Formula	Space group	System	Functional	d<sub>max</sub> from S to its first coordination shell [Å]	Dilatation ΔV/V [%]
Ca2BiInS5	Cmc21	at 6 GPa	HSE	3.258	-9.434